HSE06 ΔSCF on r2SCAN+rVV10 geometries predicts that a Si atom (bonded to 4 Cl, and to O of the surface) of intact adsorbed SiCl4 on hydroxylated anatase TiO₂(001) surface (4.7 terminal OH/nm²) (adsorbed at an areal density of 0.78/nm²) (remark: its lab check passed, but had no case like this; the real surface's full reconstruction is left out) has a binding energy Eb of the silicon 2p3/2 level with respect to the vacuum level of the surface without adsorbates (calibrated to one measured line) of 108.96 eV.

PBEsol ΔSCF on r2SCAN+rVV10 geometries predicts that a surface Si atom (bonded to H and 2 Si, and to C of the adsorbate; 1.4 Å below the adsorbate-free surface's top heavy atom) beside reacted COS (inserted into a surface Si-Si bond) on OH- and H-passivated Si(100)-2×1 (one of each per dimer, OH lining one side of the row and H the other) (adsorbed at an areal density of 0.85/nm²) (remark: its lab check passed, but had no case like this; the surface is metastable, as it has a lower form; other products may be lower) has a binding energy Eb of the silicon 2p3/2 level with respect to the vacuum level of the surface without adsorbates (calibrated to one measured line) of 104.17 eV and a Si 2p3/2 chemical shift referenced to the substrate's own Si 2p3/2 line of 0.46 eV.

r2SCAN ΔSCF on r2SCAN+rVV10 geometries gives a surface Si atom (bonded to 3 N, and to N of the adsorbate; 0.3 Å below the adsorbate-free surface's top heavy atom; one of 2 alike) beside intact adsorbed SiMe2(NMe2)2 on clean β-Si₃N₄(0001) surface (adsorbed at an areal density of 0.67/nm²) (remark: its lab check passed, but had no case like this; the surface is metastable, as it has a lower form; at best metastable, as a reacted form is lower) a binding energy Eb of the silicon 2p3/2 level with respect to the vacuum level of the surface without adsorbates (calibrated to one measured line) of 106.89 eV, a Si 2p3/2 chemical shift referenced to the substrate's own Si 2p3/2 line of 0.08 eV, an initial-state contribution to the substrate-referenced silicon 2p3/2 binding-energy shift of 0.13 eV and a core-hole screening contribution to the Si 2p3/2 BE shift relative to the substrate signal of -0.05 eV.

r2SCAN ΔSCF on r2SCAN+rVV10 geometries gives a Si atom (in SiH3; bonded to 3 H, and to Al of the surface) of the adsorbed product of the step SiH4 → SiH3* + H* on adsorbate-free Al (111) facet (adsorbed at an areal density of 0.91/nm²) (remark: its lab check passed, but had no case like this; the product may have lower forms) a Si 2p3/2 binding energy (referenced to the Fermi level, calibrated to one measured line) of 99.20 eV.

r2SCAN ΔSCF on r2SCAN+rVV10 geometries gives a Si atom (in SiH3; bonded to 3 H, and to O of the surface) of reacted SiH3Cl (split into SiH3 (on O) and Cl (on Hf)) on a-HfO₂ (6.7 OH/nm²) (adsorbed at an areal density of 0.84/nm²) (remark: its lab check passed, but had no case like this; one small patch, and a learned potential made the glass; other products may be lower) a binding energy Eb of the silicon 2p3/2 level with respect to the vacuum level of the surface without adsorbates (calibrated to one measured line) of 105.84 eV.

r2SCAN ΔSCF on r2SCAN+rVV10 geometries gives a Si atom (in SiH3; bonded to 3 H, and to Pt of the surface) of the adsorbed product of the step SiH4 → SiH3* + H* on adsorbate-free Pt (111) facet (adsorbed at an areal density of 0.94/nm²) (remark: its lab check passed, but had no case like this; the program warned about the relaxation's electronic state; the product may have lower forms) a Si 2p3/2 binding energy (referenced to the Fermi level, calibrated to one measured line) of 98.99 eV.

PBEsol ΔSCF on r2SCAN+rVV10 geometries gives a surface Si atom (bonded to H, Si and Ge, and to Cl of the adsorbate; 0.1 Å below the adsorbate-free surface's top heavy atom) beside reacted GaCl3 (inserted into a surface Ge-Si bond) on H:Si₀.₅Ge₀.₅(100)-(2×1) with both atoms of every dimer singly H-terminated (adsorbed at an areal density of 0.82/nm²) (remark: its lab check passed, but had no case like this; one random arrangement of the alloy; other products may be lower) a binding energy Eb of the silicon 2p3/2 level with respect to the vacuum level of the surface without adsorbates (calibrated to one measured line) of 105.16 eV and a Si 2p3/2 chemical shift referenced to the substrate's own Si 2p3/2 line of 1.08 eV.

PBEsol ΔSCF on r2SCAN+rVV10 geometries predicts that a surface Si atom (bonded to 4 Ti and 2 Si, and to Si of the adsorbate; level with the adsorbate-free surface's top heavy atom; one of 2 alike) beside intact adsorbed SiCl2 on bare C54-TiSi2(001) (coverage 0.64 per nm²) (remark: its lab check passed, but had no case like this; the thin slab distorts; the surface is metastable, as it has a lower form; at best metastable, as a reacted form is lower) has a Si 2p3/2 binding energy (referenced to the Fermi level, calibrated to one measured line) of 99.33 eV and a Si 2p3/2 chemical shift referenced to the substrate's own Si 2p3/2 line of 0.17 eV.

PBEsol ΔSCF on r2SCAN+rVV10 geometries predicts that a Si atom (in a molecule with no bond to the surface; bonded to N and 3 C; one of 2 alike) of intact adsorbed SiMe3(NHSiMe3) on clean (100) surface of MgO (adsorbed at an areal density of 0.71/nm²) (remark: its lab check passed, but had no case like this) has a binding energy Eb of the silicon 2p3/2 level with respect to the vacuum level of the surface without adsorbates (calibrated to one measured line) of 105.37 eV.

HSE06 ΔSCF on r2SCAN+rVV10 geometries predicts that a Si atom (in Cl5Si2; bonded to 2 Cl and Si, and to O of the surface) of the adsorbed product of the step O-H* + Si2Cl6 → O-Si(SiCl3)Cl2* + HCl (SiCl3 = trichlorosilyl) on amorphous Al2O3 with 7.2 OH per nm² (coverage 0.90 per nm²) (remark: its lab check passed, but had no case like this; one small patch, and a learned potential made the glass; the surface is metastable, as it has a lower form; the product may have lower forms) has a binding energy Eb of the silicon 2p3/2 level with respect to the vacuum level of the surface without adsorbates (calibrated to one measured line) of 107.46 eV.

PBEsol ΔSCF on r2SCAN+rVV10 geometries predicts that a Si atom (in C4H12NSi; bonded to 2 H and N, and to Ge of the surface) of the adsorbed product of the step SiH2(NEt2)2 → SiH2(NEt2)* + NEt2* on clean Ge(100)-p(2×2) with buckled dimers (adsorbed at an areal density of 0.78/nm²) (remark: its lab check passed, but had no case like this; the product may have lower forms) has a binding energy Eb of the silicon 2p3/2 level with respect to the vacuum level of the surface without adsorbates (calibrated to one measured line) of 104.92 eV.

RPBE ΔSCF on r2SCAN+rVV10 geometries predicts that a Si atom (bonded to 3 H and N) of intact adsorbed SiH3(NMe2) on O-covered Ir(111) (0.25 ML, fcc sites, 2×2) (adsorbed at an areal density of 0.98/nm²) (remark: its lab check passed, but had no case like this; at best metastable, as a reacted form is lower) has a Si 2p3/2 binding energy (referenced to the Fermi level, calibrated to one measured line) of 100.68 eV.

PBEsol ΔSCF on r2SCAN+rVV10 geometries gives a Si atom (in C4H12NSi; bonded to 2 H and N, and to O of the surface) of the adsorbed product of the step O-H* + SiH2(NEt2)2 → O-SiH2(NEt2)* + HNEt2 on hydroxyl-terminated bixbyite In₂O₃(111) with 3.4 bridging OH groups per square nanometer (adsorbed at an areal density of 0.56/nm²) (remark: its lab check passed, but had no case like this; the product may have lower forms) a binding energy Eb of the silicon 2p3/2 level with respect to the vacuum level of the surface without adsorbates (calibrated to one measured line) of 105.16 eV.

r2SCAN ΔSCF on r2SCAN+rVV10 geometries predicts that a Si atom (bonded to 4 I, and to Si of the surface) of intact adsorbed SiI4 on CoSi₂(111) without adsorbates, its outer trilayer consisting of one Co plane between two Si planes (adsorbed at an areal density of 0.91/nm²) (remark: its lab check passed, but had no case like this; at best metastable, as a reacted form is lower) has a Si 2p3/2 binding energy (referenced to the Fermi level, calibrated to one measured line) of 100.87 eV, a Si 2p3/2 chemical shift referenced to the substrate's own Si 2p3/2 line of 1.48 eV, an initial-state contribution to the substrate-referenced silicon 2p3/2 binding-energy shift of 1.71 eV and a core-hole screening contribution to the Si 2p3/2 BE shift relative to the substrate signal of -0.23 eV.

RPBE ΔSCF on r2SCAN+rVV10 geometries gives a surface Si atom (bonded to 3 Ni and Si, and to Si of the adsorbate; 0.5 Å above the adsorbate-free surface's top heavy atom) beside intact adsorbed SiH2 on clean (010) face of orthorhombic NiSi (Pnma, shortest axis b) (adsorbed at an areal density of 0.89/nm²) (remark: its lab check passed, but had no case like this; the thin slab distorts; the surface is metastable, as it has a lower form; at best metastable, as a reacted form is lower; a bond of the surface opens) a Si 2p3/2 binding energy (referenced to the Fermi level, calibrated to one measured line) of 99.22 eV and a Si 2p3/2 chemical shift referenced to the substrate's own Si 2p3/2 line of -0.45 eV.

HSE06 ΔSCF on r2SCAN+rVV10 geometries gives a Si atom (bonded to 3 Cl and Si; one of 2 alike) of intact adsorbed Si2Cl6 on clean (101̄0) surface of AlN (adsorbed at an areal density of 1.08/nm²) (remark: its lab check passed, but had no case like this; at best metastable, as a reacted form is lower; less sure, as electrons probably drifted into a level that the hole pulls down) a binding energy Eb of the silicon 2p3/2 level with respect to the vacuum level of the surface without adsorbates (calibrated to one measured line) of 108.96 eV.

PBEsol ΔSCF on r2SCAN+rVV10 geometries predicts that a Si atom (bonded to 2 H and 2 I, and to 2 O of the surface) of intact adsorbed SiH2I2 on hydroxylated monoclinic ZrO2(-111), with 4.5 bridging OH per nm² (coverage 0.75 per nm²) (remark: its lab check passed, but had no case like this; at best metastable, as a reacted form is lower; a bond of the surface opens) has a binding energy Eb of the silicon 2p3/2 level with respect to the vacuum level of the surface without adsorbates (calibrated to one measured line) of 105.87 eV.

r2SCAN ΔSCF on r2SCAN+rVV10 geometries gives a Si atom (bonded to 4 Ta of the surface) of reacted Si2Cl6 (split into ClSi (on Ta), 5 × Cl (on Ta) and Si (on Ta)) on adsorbate-free Ta (110) facet (adsorbed at an areal density of 0.81/nm²) (remark: its lab check passed, but had no case like this; other products may be lower) a Si 2p3/2 binding energy (referenced to the Fermi level, calibrated to one measured line) of 97.73 eV.

r2SCAN ΔSCF on r2SCAN+rVV10 geometries predicts that a Si atom (bonded to 2 N and 2 C) of intact adsorbed SiMe2(NMe2)2 on clean (110) surface of GaAs (adsorbed at an areal density of 0.74/nm²) (remark: its lab check passed, but had no case like this) has a binding energy Eb of the silicon 2p3/2 level with respect to the vacuum level of the surface without adsorbates (calibrated to one measured line) of 106.45 eV.

HSE06 ΔSCF on r2SCAN+rVV10 geometries gives a surface Si atom (bonded to O and 2 C, and to C of the adsorbate; 1.3 Å below the adsorbate-free surface's top heavy atom) beside reacted NiCp2 (turned into C11H13Ni (with CH3 from the slab, on Si)) on (101) face of alpha-cristobalite SiO₂ with 2.4 O-bound trimethylsilyl groups and 2.4 OH groups per square nanometre (adsorbed at an areal density of 0.61/nm²) (remark: its lab check passed, but had no case like this; one of several forms of this termination; other products may be lower) a binding energy Eb of the silicon 2p3/2 level with respect to the vacuum level of the surface without adsorbates (calibrated to one measured line) of 105.38 eV and a Si 2p3/2 chemical shift referenced to the substrate's own Si 2p3/2 line of -2.49 eV.

HSE06 ΔSCF on r2SCAN+rVV10 geometries gives a Si atom (bonded to N and 3 C) of intact adsorbed SiMe3(NMe2) on clean (101̄0) surface of GaN (adsorbed at an areal density of 1.01/nm²) (remark: its lab check passed, but had no case like this; at best metastable, as a reacted form is lower) a binding energy Eb of the silicon 2p3/2 level with respect to the vacuum level of the surface without adsorbates (calibrated to one measured line) of 106.20 eV.

r2SCAN ΔSCF on r2SCAN+rVV10 geometries gives a Si atom (in SiH3; bonded to 3 H, and to O of the surface) of the adsorbed product of the step O-H* + SiH3(NiPr2) → O-SiH3* + HNiPr2 on (111) surface of TiN with a full oxygen overlayer where the next nitrogen layer would lie and hydrogen on every third oxygen atom (adsorbed at an areal density of 1.08/nm²) (remark: its lab check passed, but had no case like this; an idealized termination; the product may have lower forms) a Si 2p3/2 binding energy (referenced to the Fermi level, calibrated to one measured line) of 101.72 eV.

RPBE ΔSCF on r2SCAN+rVV10 geometries gives a Si atom (in a molecule with no bond to the surface; bonded to N and 3 C) of intact adsorbed SiMe3(NEt2) on 1 ML H(fcc)/Ru(0001) (adsorbed at an areal density of 0.99/nm²) (remark: its lab check passed, but had no case like this; at best metastable, as a reacted form is lower; the hole is probably overscreened in this small cell) a Si 2p3/2 binding energy (referenced to the Fermi level, calibrated to one measured line) of 100.17 eV.

r2SCAN ΔSCF on r2SCAN+rVV10 geometries gives a Si atom (bonded to 4 Br) of intact adsorbed SiBr4 on adsorbate-free Rh (111) facet (adsorbed at an areal density of 1.01/nm²) (remark: its lab check passed, but had no case like this; at best metastable, as a reacted form is lower) a Si 2p3/2 binding energy (referenced to the Fermi level, calibrated to one measured line) of 102.18 eV.

PBEsol ΔSCF on r2SCAN+rVV10 geometries gives a Si atom (in H5Si2; bonded to 2 H and Si, and to O of the surface) of reacted Si2H6 (split into H5Si2 (on O) and H (on Ga)) on bare β-Ga2O3(010) (coverage 0.73 per nm²) (remark: its lab check passed, but had no case like this; the surface is metastable, as it has a lower form; other products may be lower) a binding energy Eb of the silicon 2p3/2 level with respect to the vacuum level of the surface without adsorbates (calibrated to one measured line) of 107.05 eV.